Simulation summary

Calculations on YSc4Mg2 intermetallic in Cmmm, no. 65 with r²SCAN yield an interband ε2 (0.5 eV) of 79, an interband ε2 (0.75 eV) of 59, an interband ε2 (1 eV) of 34, an interband ε2 (1.25 eV) of 25, an interband ε2 (1.5 eV) of 20 and an interband ε2 (2 eV) of 13. With r²SCAN, we obtain for MgPt2Au intermetallic in I4/mmm, no. 139 an interband ε2 (3 eV) of 12 and an interband ε2 (5 eV) of 6.5. Calculations on Sr4Pd2Bi5 in P2/m with r²SCAN+rVV10 yield an interband ε2 (3 eV) of 11 and an interband ε2 (5 eV) of 5.6. Calculations on the palladium silicide Pd4Si in P4/nbm, no. 125 with r²SCAN yield an interband ε2 (3 eV) of 10 and an interband ε2 (5 eV) of 6.1. With r²SCAN, we obtain for BaAg4In6 in P-6m2 an interband ε2 (0.5 eV) of 135, an interband ε2 (0.75 eV) of 92, an interband ε2 (1 eV) of 63, an interband ε2 (1.25 eV) of 43, an interband ε2 (1.5 eV) of 32 and an interband ε2 (2 eV) of 23. Calculations on LaNiAuGa2 intermetallic in P4/nmm, no. 129 with r²SCAN yield an interband ε2 (3 eV) of 9.3 and an interband ε2 (5 eV) of 8.6. Calculations on MgNbIr2 in I4/mmm with r²SCAN yield an interband ε2 (0.5 eV) of 21, an interband ε2 (0.75 eV) of 12, an interband ε2 (1 eV) of 14, an interband ε2 (1.25 eV) of 17, an interband ε2 (1.5 eV) of 18 and an interband ε2 (2 eV) of 24. With r²SCAN, we obtain for Mg3NiRh2In3 intermetallic in P-62m, no. 189 an interband ε2 (0.5 eV) of 94, an interband ε2 (0.75 eV) of 45, an interband ε2 (1 eV) of 33, an interband ε2 (1.25 eV) of 25, an interband ε2 (1.5 eV) of 21 and an interband ε2 (2 eV) of 15. Calculations on Ti2Ru3Ga intermetallic in P-3m1, no. 164 with r²SCAN yield an interband ε2 (0.5 eV) of 40, an interband ε2 (0.75 eV) of 25, an interband ε2 (1 eV) of 16, an interband ε2 (1.25 eV) of 12, an interband ε2 (1.5 eV) of 13 and an interband ε2 (2 eV) of 30. Calculations on Nb2W in I4/mmm with r²SCAN yield an interband ε2 (3 eV) of 21 and an interband ε2 (5 eV) of 27. With r²SCAN, we obtain for the calcium gold germanide Ca2Au6Ge in Fm-3m, no. 225 an interband ε2 (0.5 eV) of 72, an interband ε2 (0.75 eV) of 50, an interband ε2 (1 eV) of 24, an interband ε2 (1.25 eV) of 13, an interband ε2 (1.5 eV) of 9.0 and an interband ε2 (2 eV) of 15. Calculations on bcc Sn in Im-3m with r²SCAN yield an interband ε2 (0.5 eV) of 26, an interband ε2 (0.75 eV) of 26, an interband ε2 (1 eV) of 29, an interband ε2 (1.25 eV) of 31, an interband ε2 (1.5 eV) of 27 and an interband ε2 (2 eV) of 24. Calculations on La6CoNiAg2 intermetallic in R-3, no. 148 with r²SCAN yield an interband ε2 (0.5 eV) of 105, an interband ε2 (0.75 eV) of 54, an interband ε2 (1 eV) of 31, an interband ε2 (1.25 eV) of 28, an interband ε2 (1.5 eV) of 23 and an interband ε2 (2 eV) of 14. With r²SCAN, we obtain for the strontium iridium silver germanide Sr2Ir3AgGe4 in P-4m2, no. 115 an interband ε2 (3 eV) of 6.1 and an interband ε2 (5 eV) of 5.9. Calculations on the holmium rhodium germanide Ho2RhGe2 in C2/m, no. 12 with r²SCAN yield an interband ε2 (3 eV) of 12 and an interband ε2 (5 eV) of 9.1. With r²SCAN, we obtain for the barium rhodium arsenide BaRh2As2 in C2/c, no. 15 an interband ε2 (3 eV) of 9.1 and an interband ε2 (5 eV) of 6.4. With r²SCAN, we obtain for the yttrium gallium germanide Y3Ga3Ge2 in Cmcm, no. 63 an interband ε2 (0.5 eV) of 47, an interband ε2 (0.75 eV) of 39, an interband ε2 (1 eV) of 33, an interband ε2 (1.25 eV) of 22, an interband ε2 (1.5 eV) of 21 and an interband ε2 (2 eV) of 21. Calculations on the niobium bismuth antimonide Nb12Bi3Sb in Pmmm, no. 47 with r²SCAN yield an interband ε2 (0.5 eV) of 95, an interband ε2 (0.75 eV) of 56, an interband ε2 (1 eV) of 41, an interband ε2 (1.25 eV) of 36, an interband ε2 (1.5 eV) of 39 and an interband ε2 (2 eV) of 30. Calculations on ZrNb2Al intermetallic in Cmcm, no. 63 with r²SCAN yield an interband ε2 (3 eV) of 15 and an interband ε2 (5 eV) of 11. Calculations on Ca2Ni2Sn intermetallic in Immm, no. 71 with r²SCAN yield an interband ε2 (3 eV) of 11 and an interband ε2 (5 eV) of 5.0. With r²SCAN, we obtain for the zirconium palladium phosphide ZrPd2P2 in P-3m1, no. 164 an interband ε2 (3 eV) of 13 and an interband ε2 (5 eV) of 7.2. With r²SCAN, we obtain for the magnesium iridium phosphide Mg2Ir2P in P4/mbm, no. 127 an interband ε2 (3 eV) of 13 and an interband ε2 (5 eV) of 7.3. Calculations on Sr2Pd3Zn4Al intermetallic in P-4m2, no. 115 with r²SCAN yield an interband ε2 (0.5 eV) of 80, an interband ε2 (0.75 eV) of 64, an interband ε2 (1 eV) of 38, an interband ε2 (1.25 eV) of 21, an interband ε2 (1.5 eV) of 20 and an interband ε2 (2 eV) of 12. Calculations on Mg2RhZn3 intermetallic in R-3m, no. 166 with r²SCAN yield an interband ε2 (3 eV) of 17 and an interband ε2 (5 eV) of 6.2.